First-principles data

[rev-vdW-DF2] Sc(MeCp) adsorbed on Al/Sc-terminated Al3Sc(111): shortest interfacial Sc–Al bond, adsorbate Sc to surface Al = 2.82 Å, length of the longest Sc-C bond within the adsorbed species = 2.48 Å, r_max(C–C), adsorbate-internal bonds = 1.49 Å